DFT results

clean GaN(10-10) with adsorbed Mo(CO)6, coverage 1.01 per nm², intact by r²SCAN+rVV10 => net QTAIM charge of the adsorbate -0.26 e, vacuum energy level shift on adsorption -0.33 eV
HF adsorbed on Si-terminated MnP-type RhSi(011) (axes b < a < c) precovered with 10.1 F per nm², 1.58 nm² cell by r²SCAN+rVV10//rev-vdW-DF2 (remark: the same calculation in rev-vdW-DF2 missed its lab check on clean surfaces; the surface itself rearranges; the layer rearranges into a lower form than its reference; the layer has a lower arrangement that the search missed; may include a further rebuilding of the surface) => Ead (negative = bound) -0.51 eV, change in adsorption energy relative to the clean surface (positive = weaker binding) -0.16 eV
α-alumina, complex formed by a hafnium substitutional on aluminum and a missing aluminum atom, charge +2, spin 2, about C1 symmetry, nucleus: O with 3 Al at 1.90 to 2.05 Å, 2.84 Å from the atom with the most spin by r²SCAN on HSE06 geometries (remark: the ground state is unsure) => ¹⁷O quadrupolar coupling constant CQ -11.1 MHz, atomic spin population (Voronoi partitioning) 0.725 electrons
SiMe3Cl adsorbed on Si(111), with one OH on each top Si atom, coverage 0.87 per nm², intact by HSE06-D3//r²SCAN+rVV10 (remark: not checked against measurements; an idealized termination) => energy of adsorption, negative when adsorption is favorable -0.46 eV
hydroxylated α-cristobalite SiO2(101) (single silanols, 4.9 OH/nm²), band of the bend of CH bonded to two C and Ru (mixed with the C-C stretch of CH bonded to two C and Ru; the highest in wavenumber of 5 such; 2 modes per cell) at the reacting site before the step O-Ru(C5H5)* + HCOOH → O-Ru(O2CH)* + CpH (earlier: RuCp2 binds at O-H and loses Cp as CpH), 1.6 nm² cell by rev-vdW-DF2 (remark: not checked against measurements) => IIR per cell (E ⊥ surface) 0.6 km/mol
monoclinic (P21/c) Hf0.5Zr0.5O2 with uncompensated vacancies on 1.56% of the O sites, clamped to the polar phase's (111) plane at -2% biaxial strain, in its own lowest orientation, one quasi-random Hf16Zr16O63 cell by HSE06 on r²SCAN+rVV10 geometries (remark: not checked against measurements; the monoclinic phase is strongly distorted) => ΔE relative to the polar Pca2_1 film -15.8 meV per formula unit
2H-WSe2 (P63/mmc) with Sb on 2.08% of the Se sites (6.7×10²⁰ cm⁻³), bulk layered crystal, periodic array of neutral dopants, at the undoped r2SCAN+rVV10 lattice, no spin-orbit coupling by r²SCAN on r²SCAN+rVV10 geometries (remark: the same calculation in HSE06 missed its lab check; the sampled k-points may miss some valleys) => hole optical effective mass (undoped host, same hole concentration, jellium background) 0.860 m_0, unscreened intraband plasma energy ħω_p of the undoped host cell charged with an equal number of holes in jellium 1.04 eV
SnCl2 + SiH(CH3)3 → SnHCl + SiCl(CH3)3 (gas-phase ligand exchange) by PBE0-D3(BJ)//ωB97X-D3(BJ) (remark: not checked against measurements) => enthalpy of reaction at 298 K 35.0 kJ mol⁻¹
aqueous Si-O scission with HF as the etching species (Si(OH)3-OSi(OH)3 cluster for SiO2), 6 further explicit waters, etchant at 1 mol/L, associative path by LC-ωPBE-D3(BJ)/SMD//B3LYP-D4 (remark: this method missed its lab check) => Gibbs free energy of the product complex relative to the separated reactants at 25 °C 5.8 kJ mol⁻¹
diamond (carbon), substitutional platinum impurity, charge +1, spin 1/2, about C3v symmetry, nucleus: C with 4 C at 1.52 to 1.54 Å, 3.65 Å from the atom with the most spin, mean of 3 alike by r²SCAN on HSE06 geometries => atomic spin population (Voronoi partitioning) 0.009 electrons
single interstitial Pt atom in a-Ni55W45, relaxed from the largest voids, mean over sites by r2SCAN meta-GGA (remark: a learned potential made the glass) => Pt Bader charge at the local minimum -0.96 e, volume of the Bader basin of Pt at its resting site 17.8 Å^3, magnetic moment of Pt at its equilibrium site 0 μ_B, relaxed NN distance around Pt 2.50 Å
monoclinic hafnium oxide (P2_1/c), complex formed by a carbon substitutional on oxygen and a scandium substitutional on hafnium, charge +2, spin 1/2, on the O site with 3 Hf at a mean 2.08 Å, about C1 symmetry, nucleus: Hf with 6 O at 2.03 to 2.29 Å and 1 C at 2.44 Å, 2.44 Å from the atom with the most spin by r²SCAN on HSE06 geometries (remark: the isotropic part lacks core polarization) => isotropic component of the ¹⁷⁷Hf hyperfine tensor 57.5 MHz, ¹⁷⁷Hf anisotropic hyperfine parameter b (A∥ = a + 2b) 6.03 MHz